Calculated properties

ωB97M-V/SMD//B3LYP-D4 with no outer waters run on aqueous [Cu(CN)4]³⁻, tetrahedral, singlet, ligand bound by 4 C; ligand, in any protonation state: cyanide finished: lowest Wiberg bond order from Cu to the ligand's C = 0.25, highest Wiberg bond order from Cu to the ligand's C = 0.26